Relaxed structures from a DFT study of these cases:
- a Si dangling bond (backed by two Si and one Ge) with added Cl near the interface of HfO2/SiO2 on Si0.5Ge0.5(001) strained to Si
- a Si dangling bond (backed by two Si and one Ge) near the interface of HfO2/SiO2 on Si0.5Ge0.5(001) strained to Si

They can include metastable forms and reference structures, such as a clean host or a free molecule. Learned potentials proposed many of the starting structures, and made any amorphous part.

A periodic cell (ClGe40H3Hf33O130Si82), relaxed in r2SCAN:
289
Lattice="10.8885 0 0 0 10.8885 0 1.0953 -0.3708 38.3968" pbc="T T T"
O 2.842 2.742 0.007
O 8.305 8.12 0.054
Si 9.458 9.264 0.141
Si 4.031 3.853 0.165
Si 1.965 7.043 0.243
Si 4.029 9.428 0.229
Si 1.591 1.732 0.27
Si 7.208 6.96 0.346
Si 7.481 1.8 0.428
Si 9.113 3.61 0.437
Si 0.197 8.098 1.439
Si 2.826 0.084 1.495
Si 5.642 2.741 1.543
Ge 5.595 8.216 1.532
Si 8.472 0.036 1.571
Si 3.021 5.48 1.579
Ge 0.067 2.788 1.677
Si 8.302 5.403 1.681
Si 4.247 1.373 2.91
Si 9.755 6.782 2.938
Ge 1.533 9.508 2.886
Ge 7.009 9.595 2.943
Ge 1.545 4.189 2.979
Ge 4.311 6.832 3.031
Ge 9.745 1.311 3.11
Ge 6.922 4.081 3.066
Si 5.576 0.017 4.344
Si 2.908 2.736 4.305
Si 8.377 8.163 4.295
Si 8.35 2.727 4.419
Si 0.163 5.483 4.409
Si 2.914 8.216 4.356
Ge 5.627 5.476 4.498
Ge 0.249 10.83 4.453
Ge 1.607 1.402 5.804
Ge 6.97 1.351 5.761
Ge 4.181 4.082 5.8
Si 9.714 4.091 5.79
Ge 1.562 6.84 5.76
Ge 7.059 6.869 5.825
Si 4.264 9.544 5.774
Ge 9.666 9.495 5.79
Si 2.946 0.013 7.191
Si 8.344 0.018 7.171
Ge 5.609 2.732 7.186
Si 11.051 2.726 7.184
Si 8.388 5.445 7.196
Si 2.892 5.495 7.195
Si 5.608 8.191 7.188
Ge 11.064 8.157 7.214
Ge 4.261 1.375 8.631
Si 9.688 1.36 8.564
Ge 1.547 4.106 8.571
Ge 6.992 4.11 8.601
Si 4.266 6.811 8.58
Ge 9.69 6.8 8.649
Ge 7.013 9.537 8.582
Ge 1.56 9.556 8.6
Ge 5.672 0.022 10.034
Si 10.996 -0.018 9.959
Si 8.339 2.698 9.969
Si 2.939 2.805 9.99
Si 5.591 5.454 9.992
Si 2.938 8.17 9.971
Si 8.348 8.196 10.031
Ge 11.074 5.433 10.057
Ge 1.535 1.372 11.231
Si 4.295 4.114 11.441
Ge 9.617 4.067 11.411
Ge 6.964 6.808 11.393
Ge 1.585 6.851 11.422
Ge 4.29 9.516 11.403
Si 9.678 9.542 11.436
Ge 7.032 1.39 11.494
Si 2.91 0.083 12.635
Ge 11.04 2.64 12.707
Si 2.968 5.503 12.813
Si 8.294 5.464 12.822
Si 11.044 8.186 12.794
Si 8.336 -0.049 12.908
Si 5.623 2.749 12.871
Ge 5.654 8.174 12.909
Ge 1.552 4.069 14.016
Ge 1.6 9.605 14.029
Si 4.235 1.315 14.135
Si 9.691 6.818 14.162
Ge 9.741 1.285 14.257
Ge 6.963 4.114 14.322
Ge 4.2 6.86 14.371
Ge 7.038 9.52 14.472
Si 10.9 5.222 15.347
Si 2.64 2.507 15.376
Si 0.541 0.189 15.516
Si 8.705 2.974 15.504
Si 3.239 8.763 15.509
Si 5.026 10.41 15.464
Si 5.84 5.768 15.655
Si 8.261 7.829 15.77
O 1.567 1.396 15.917
O 9.817 4.109 15.948
O 7.05 6.781 16.072
H 0.762 5.874 16.442
O 3.098 3.303 16.718
O 8.191 2.208 16.848
O 11.208 10.274 16.928
O 2.498 8.689 16.997
O 5.127 5.425 17.075
O 8.951 8.062 17.25
Cl 5.271 0.137 17.431
Si 1.302 9.375 17.879
O 6.518 3.58 18.235
Si 2.623 3.37 18.267
O 10.063 5.909 18.327
Si 7.893 2.734 18.35
O 1.105 3.986 18.375
Si 5.337 4.655 18.471
Si 9.816 7.498 18.516
O 11.251 8.242 18.548
O 9.272 3.471 18.822
O 2.69 1.893 18.888
O 3.852 4.194 18.962
Si 10.546 4.493 18.973
O 1.978 10.253 19.054
O 7.492 1.537 19.331
O 5.955 5.588 19.642
Si 2.097 0.765 19.863
O 9.031 7.751 19.945
O 0.6 1.296 20.233
O 6.705 10.092 20.328
O 10.777 4.733 20.546
Si 7.571 0.564 20.602
O 9.165 0.264 20.78
Si 6.421 5.195 21.145
O 2.97 0.598 21.208
Si 10.424 1.044 21.395
O 7.87 4.539 21.399
Si 9.233 8 21.543
Hf 6.035 8.812 21.645
O 5.325 4.157 21.779
O 6.421 6.669 21.847
O 10.409 8.956 21.903
O 7.118 1.227 21.995
O 3.296 5.764 21.994
O 10.064 2.427 22.241
Hf 9.758 4.475 22.153
O 4.184 8.241 22.215
O 9.357 6.588 22.395
O 7.897 8.58 22.379
O 2.886 3.151 22.505
Si 3.927 4.371 22.529
O 1.587 7.699 22.481
O 11.076 0.285 22.673
Si 3.052 7.191 22.701
O 5.429 10.287 22.912
Hf 3.183 1.042 23.123
O 11.329 4.824 23.474
Hf 0.727 9.237 23.45
O 2.617 9.962 23.618
Hf 7.622 6.647 23.661
Hf 6.613 0.857 23.877
O 4.937 1.967 23.92
O 1.623 1.819 24.067
O 6.508 5.019 24.149
O 3.876 4.609 24.185
Hf 10.469 1.545 24.295
O 8.444 1.989 24.346
O 8.897 4.874 24.275
O 3.384 7.215 24.376
O 5.918 7.626 24.37
Hf 1.881 3.834 24.504
Hf 4.473 9.2 24.457
O 11.499 7.833 24.988
Hf 10.466 6.037 25.065
O 8.77 7.46 25.116
O 10.668 10.604 25.065
O 6.253 10.152 25.228
Hf 7.54 3.616 25.342
Hf 5.078 5.933 25.314
O 3.75 0.343 25.388
O 11.033 3.083 25.589
O 1.416 5.486 25.798
O 6.615 1.678 25.883
Hf 4.577 2.206 26.056
O 2.751 3.016 26.23
O 5.624 4.019 26.259
Hf 2.192 7.323 26.339
O 3.75 8.778 26.36
O 6.737 6.277 26.652
O 3.796 6.03 26.837
O 9.824 5.998 26.938
O 8.636 9.774 26.854
Hf 6.851 -0.243 27.092
Hf 8.333 7.591 27.113
Hf 10.555 10.423 27.119
O 1.488 0.779 27.177
O 8.032 3.762 27.235
O 1.314 9.123 27.198
Hf 3.053 10.478 27.233
O 9.958 1.456 27.36
Hf 0.972 2.719 27.486
O 4.725 0.891 27.683
O 6.529 8.816 27.887
Hf 6.543 4.918 28.219
O 10.007 7.948 28.349
O 1.978 6.906 28.4
O 7.301 1.135 28.524
O 10.424 3.916 28.531
O 2.275 3.793 28.647
Hf 8.911 2.498 28.706
O 4.939 3.666 28.776
Hf 3.411 5.474 28.819
O 8.056 6.175 28.876
Hf 9.988 5.857 29.08
O 5.258 6.387 29.176
O 2.802 9.723 29.195
O 10.653 10.337 29.203
Hf 0.866 8.514 29.307
Hf 5.632 1.883 29.533
O 0.958 1.869 29.674
O 7.331 3.472 29.731
Hf 5.799 8.326 29.717
O 5.444 10.483 29.987
O 3.763 1.508 30.224
O 11.101 6.939 30.443
Hf 2.39 2.97 30.526
O 9.311 1.884 30.601
O 2.941 5.114 30.707
O 7.414 8.199 30.696
Hf 3.641 10.363 30.846
Hf 10.932 0.492 30.912
O 9.567 4.67 31.062
O 4.434 8.468 31.214
O 0.948 9.363 31.216
O 5.88 2.511 31.566
Hf 7.96 3.246 31.721
O 1.978 0.859 31.926
O 1.085 3.692 31.973
Si 10.606 4.505 32.279
Si 7.74 8.402 32.265
O 3.529 3.38 32.399
O 7.105 4.93 32.401
O 9.2 7.842 32.533
Hf 11.192 7.87 32.471
O 9.91 0.093 32.602
O 2.421 7.214 32.586
O 7.49 9.951 32.632
Si 4.86 2.604 32.842
Hf 2.541 5.186 32.782
O 11.262 5.814 32.948
O 7.832 1.705 32.951
O 3.244 9.838 33.022
O 6.528 7.591 33.082
Si 8.435 0.245 33.243
O 4.292 1.119 33.212
Si 2.779 0.476 33.314
O 4.752 5.943 33.264
Hf 4.084 7.952 33.283
O 9.787 3.58 33.374
Si 6.402 5.937 33.416
O 5.463 3.324 34.177
O 11.22 8.72 34.263
O 1.95 0.775 34.63
O 2.465 5.195 34.744
O 7.209 5.837 34.831
O 8.286 0.063 34.866
Si 10.005 3.43 35.037
O 3.444 7.611 35.142
O 11.529 2.875 35.385
O 8.805 2.51 35.572
O 9.67 4.913 35.57
O 9.283 7.464 35.572
O 3.506 2.54 35.652
Si 5.133 2.797 35.702
Si 10.781 8.135 35.694
O 6.214 1.565 35.833
Si 1.977 1.951 35.757
Si 8.516 6.051 35.785
Si 2.468 6.447 35.764
Si 7.827 1.24 35.873
O 11.849 6.975 36.054
O 10.837 9.211 36.944
O 5.465 3.791 36.957
O 1.885 1.248 37.215
O 2.889 5.874 37.228
O 7.911 5.952 37.289
O 8.157 0.778 37.375
H 5.73 9.605 37.383
H 10.685 3.656 37.501
O 4.002 7.94 38.21

A periodic cell (ClGe40H3Hf33O130Si82), relaxed in HSE06:
289
Lattice="10.8885 0 0 0 10.8885 0 1.0953 -0.3708 38.3968" pbc="T T T"
O 2.846 2.727 0.027
O 8.31 8.111 0.076
Si 4.029 3.84 0.175
Si 1.965 7.044 0.246
Si 9.459 9.254 0.151
Si 4.027 9.428 0.237
Si 1.596 1.719 0.28
Si 7.475 1.793 0.443
Si 7.209 6.956 0.355
Si 9.102 3.598 0.455
Si 0.197 8.089 1.446
Si 2.828 0.078 1.507
Ge 5.593 8.211 1.536
Si 8.47 0.026 1.575
Si 5.637 2.733 1.556
Si 3.018 5.474 1.577
Ge 0.064 2.778 1.679
Si 8.299 5.397 1.69
Si 4.246 1.366 2.919
Si 9.755 6.774 2.941
Ge 1.532 9.5 2.889
Ge 7.007 9.588 2.947
Ge 1.542 4.184 2.978
Ge 4.308 6.824 3.032
Ge 9.742 1.302 3.113
Ge 6.919 4.075 3.072
Si 5.574 0.009 4.347
Si 2.905 2.731 4.304
Si 8.376 8.154 4.293
Si 8.351 2.721 4.419
Si 0.16 5.475 4.409
Si 2.914 8.21 4.357
Ge 5.623 5.47 4.502
Ge 0.249 10.822 4.455
Ge 6.969 1.345 5.76
Ge 1.605 1.397 5.804
Ge 4.176 4.076 5.801
Si 9.713 4.084 5.79
Ge 1.561 6.833 5.758
Ge 7.059 6.863 5.825
Si 4.263 9.538 5.774
Ge 9.663 9.488 5.791
Si 2.946 0.007 7.188
Si 8.344 0.013 7.169
Ge 5.607 2.725 7.182
Si 11.047 2.72 7.182
Si 8.388 5.437 7.194
Si 2.89 5.491 7.194
Ge 11.062 8.149 7.211
Si 5.605 8.186 7.186
Ge 4.258 1.37 8.63
Si 9.687 1.355 8.56
Ge 1.544 4.101 8.567
Ge 6.99 4.103 8.597
Si 4.265 6.807 8.576
Ge 9.689 6.793 8.647
Ge 7.011 9.532 8.578
Ge 1.559 9.55 8.595
Ge 5.672 0.017 10.03
Si 10.993 -0.023 9.951
Si 8.338 2.691 9.963
Si 2.938 2.802 9.985
Si 5.587 5.448 9.983
Si 2.939 8.166 9.965
Si 8.347 8.192 10.025
Ge 11.074 5.427 10.055
Ge 1.533 1.367 11.223
Si 4.293 4.111 11.433
Ge 9.614 4.062 11.406
Ge 1.586 6.849 11.417
Ge 6.96 6.803 11.382
Ge 4.289 9.51 11.399
Si 9.676 9.538 11.427
Ge 7.031 1.386 11.491
Si 2.911 0.082 12.627
Ge 11.036 2.631 12.699
Si 2.972 5.502 12.804
Si 8.291 5.463 12.81
Si 11.039 8.183 12.783
Si 8.336 -0.057 12.898
Si 5.617 2.746 12.862
Ge 5.654 8.166 12.901
Ge 1.551 4.066 13.999
Ge 1.598 9.602 14.015
Si 4.232 1.313 14.128
Si 9.685 6.818 14.149
Ge 9.736 1.278 14.25
Ge 6.959 4.115 14.305
Ge 4.202 6.857 14.367
Ge 7.039 9.509 14.456
Si 10.893 5.218 15.325
Si 2.636 2.507 15.365
Si 5.029 10.402 15.442
Si 0.543 0.189 15.503
Si 8.697 2.974 15.487
Si 3.24 8.764 15.494
Si 5.847 5.766 15.65
Si 8.262 7.826 15.764
O 1.563 1.397 15.894
O 9.808 4.109 15.916
O 7.055 6.778 16.062
H 0.746 5.865 16.427
O 3.083 3.301 16.709
O 8.181 2.222 16.835
O 11.218 10.278 16.916
O 2.504 8.695 16.983
O 5.145 5.412 17.069
O 8.956 8.06 17.24
Cl 5.298 0.101 17.407
Si 1.311 9.381 17.864
Si 7.897 2.736 18.341
Si 2.616 3.376 18.257
O 6.513 3.567 18.253
O 10.077 5.921 18.327
O 1.105 3.999 18.374
Si 5.339 4.649 18.468
Si 9.825 7.508 18.508
O 11.258 8.252 18.531
O 9.27 3.488 18.799
O 2.675 1.902 18.882
O 3.85 4.194 18.945
Si 10.546 4.501 18.967
O 1.986 10.259 19.038
O 7.522 1.531 19.319
O 5.949 5.581 19.641
Si 2.091 0.769 19.852
O 9.051 7.766 19.939
O 0.591 1.279 20.226
O 6.705 10.099 20.319
O 10.762 4.723 20.54
Si 7.572 0.566 20.596
O 9.161 0.261 20.794
Si 6.41 5.197 21.146
O 2.964 0.612 21.195
Si 10.423 1.041 21.395
O 7.855 4.544 21.411
Si 9.232 7.998 21.539
Hf 6.032 8.812 21.628
O 5.311 4.168 21.782
O 6.407 6.67 21.842
O 10.397 8.95 21.934
O 7.108 1.23 21.982
O 3.288 5.777 22.004
O 10.065 2.424 22.237
Hf 9.748 4.476 22.151
O 4.188 8.247 22.216
O 9.347 6.583 22.384
O 7.889 8.568 22.361
O 2.88 3.168 22.512
Si 3.918 4.386 22.535
O 1.594 7.719 22.483
O 11.077 0.288 22.672
Si 3.054 7.206 22.705
O 5.451 10.272 22.911
Hf 3.167 1.053 23.11
O 11.31 4.82 23.479
Hf 0.732 9.247 23.457
O 2.627 9.975 23.613
Hf 7.614 6.65 23.654
Hf 6.61 0.863 23.864
O 4.921 1.952 23.91
O 1.615 1.834 24.056
O 3.871 4.619 24.187
O 6.504 5.026 24.158
Hf 10.468 1.556 24.287
O 8.439 1.998 24.343
O 8.888 4.881 24.272
O 3.384 7.228 24.377
O 5.916 7.624 24.379
Hf 1.874 3.845 24.509
Hf 4.478 9.208 24.457
O 11.496 7.841 24.99
Hf 10.458 6.045 25.061
O 8.764 7.453 25.112
O 10.671 10.623 25.067
O 6.251 10.168 25.23
Hf 7.533 3.624 25.347
Hf 5.077 5.935 25.323
O 3.744 0.345 25.4
O 11.035 3.081 25.591
O 1.409 5.498 25.787
O 6.605 1.692 25.863
Hf 4.569 2.203 26.041
O 2.745 3.019 26.224
O 5.618 4.023 26.264
Hf 2.189 7.329 26.341
O 3.741 8.787 26.357
O 6.733 6.28 26.661
O 3.788 6.04 26.84
O 9.819 6.007 26.936
O 8.641 9.777 26.853
Hf 6.858 -0.236 27.09
Hf 8.335 7.591 27.112
Hf 10.561 10.437 27.119
O 1.49 0.783 27.187
O 8.02 3.765 27.242
O 1.314 9.131 27.204
Hf 3.052 10.482 27.242
O 9.963 1.466 27.373
Hf 0.97 2.721 27.49
O 4.725 0.908 27.68
O 6.54 8.83 27.893
Hf 6.544 4.927 28.227
O 1.974 6.91 28.398
O 10.008 7.942 28.352
O 7.295 1.148 28.515
O 10.42 3.923 28.532
O 2.275 3.794 28.65
Hf 8.907 2.507 28.71
O 4.942 3.687 28.797
Hf 3.41 5.478 28.821
O 8.058 6.182 28.876
Hf 9.99 5.866 29.077
O 5.251 6.403 29.176
O 2.803 9.726 29.205
O 10.655 10.336 29.199
Hf 0.864 8.518 29.307
Hf 5.629 1.891 29.532
O 0.956 1.875 29.687
O 7.33 3.472 29.74
Hf 5.804 8.339 29.721
O 5.44 10.49 29.977
O 3.766 1.515 30.228
O 11.098 6.943 30.442
Hf 2.391 2.977 30.53
O 9.302 1.878 30.598
O 2.931 5.112 30.705
O 7.413 8.217 30.706
Hf 10.926 0.491 30.911
Hf 3.646 10.373 30.851
O 9.575 4.653 31.084
O 4.448 8.487 31.224
O 0.932 9.362 31.215
O 5.886 2.503 31.576
Hf 7.962 3.244 31.729
O 1.98 0.85 31.928
O 1.099 3.692 31.988
Si 10.618 4.497 32.296
Si 7.749 8.41 32.271
O 3.542 3.392 32.391
O 7.11 4.925 32.421
O 9.206 7.848 32.529
Hf 11.195 7.868 32.473
O 9.913 0.1 32.604
O 2.433 7.219 32.589
O 7.501 9.954 32.648
Si 4.861 2.604 32.844
Hf 2.55 5.192 32.784
O 11.276 5.813 32.943
O 7.847 1.708 32.959
O 3.251 9.844 33.024
O 6.544 7.593 33.087
O 4.284 1.124 33.208
Si 8.445 0.25 33.252
Si 2.777 0.476 33.317
O 4.769 5.957 33.273
Hf 4.094 7.957 33.288
O 9.815 3.578 33.401
Si 6.416 5.944 33.425
O 5.454 3.314 34.185
O 11.215 8.711 34.27
O 1.951 0.778 34.631
O 2.477 5.21 34.743
O 7.22 5.846 34.84
O 8.296 0.066 34.874
Si 10.02 3.425 35.061
O 3.458 7.621 35.145
O 11.541 2.87 35.418
O 8.824 2.5 35.586
O 9.67 4.903 35.593
O 9.297 7.452 35.588
O 3.513 2.522 35.667
Si 5.137 2.784 35.71
Si 10.789 8.131 35.703
O 6.226 1.563 35.831
Si 1.986 1.937 35.772
Si 8.523 6.047 35.799
Si 2.483 6.459 35.764
Si 7.837 1.24 35.881
O 11.867 6.984 36.059
O 5.465 3.769 36.969
O 10.839 9.199 36.957
O 1.902 1.224 37.222
O 2.901 5.886 37.228
O 7.913 5.954 37.299
O 8.153 0.783 37.386
H 5.723 9.606 37.39
H 10.662 3.641 37.515
O 3.994 7.947 38.229
